Simulation summary

According to PET-OMAD-S (machine-learned potential), Sb substituting for Se in MgCd3SeTe3 (space group Amm2) (1 in 4) has a substitution energy of 1.56 eV.
According to r²SCAN, Sb substituting for Cu in NiAs-type SnCu (space group P63/mmc) (1 in 16) has a substitution energy of 1.34 eV.
At the MS-PBEl level, a beryllium substitutional on gallium (Be_{Ga}) (site 2 of 2) in Ga4CaO7 (space group C2/c, No. 15) (1/8 substitution) (remark: doubtful: it includes the strain energy of another functional's geometry) shows a substitution energy of 0.95 eV.
At the HSE level, a titanium substitutional on vanadium (Ti_{V}) (site 2 of 2) in AuV4C2S (space group P-6m2, No. 187) (1/16 substitution) shows a substitution energy of -0.91 eV.
According to SCAN+rVV10, a phosphorus substitutional on tellurium (P_{Te}) (next to 1 Pd, 2 Pt and 1 Se) in PdPtTe2Se2 (space group Pc, No. 7) (1/8 substitution) (remark: doubtful: it includes the strain energy of another functional's geometry) has a substitution energy of 0.16 eV.
According to GGA-PBEsol, a scandium substitutional on tantalum (Sc_{Ta}) (14-fold site) in Al3Ta5 (space group Fmmm, No. 69) (1/20 substitution) has a substitution energy of 0.33 eV.
According to r²SCAN, a germanium substitutional on aluminum (Ge_{Al}) (site 4 of 4) in Al4In3As4Sb3 (space group Cm, No. 8) (1/12 substitution) (remark: doubtful) has a substitution energy of 1.32 eV.
At the optB88-vdW level, a fluorine substitutional on nitrogen (F_{N}) in WNb2CN2 (space group P-6m2, No. 187) (1/8 substitution) (remark: doubtful: it includes the strain energy of another functional's geometry) shows a substitution energy of 1.74 eV.
According to SevenNet-l3i5+D3(BJ) (machine-learned potential), a lithium substitutional on gallium (Li_{Ga}) in chalcopyrite silver gallium telluride (1/8 substitution) has a substitution energy of -0.27 eV.
According to HSE, a copper substitutional on gold (Cu_{Au}) (site 1 of 2) in Au3Y (space group Pmmn, No. 59) (1/24 substitution) (remark: doubtful: it includes the strain energy of another functional's geometry) has a substitution energy of 0.63 eV.
According to GGA-PBEsol, a phosphorus substitutional on tellurium (P_{Te}) in UAsTe (space group P4/nmm, No. 129) (1/8 substitution) has a substitution energy of 0.09 eV.
According to SevenNet-l3i5 (machine-learned potential), an indium substitutional on cadmium (In_{Cd}) in SnCdAsSb (space group R3m, No. 160) (1/7 substitution) has a substitution energy of -0.07 eV.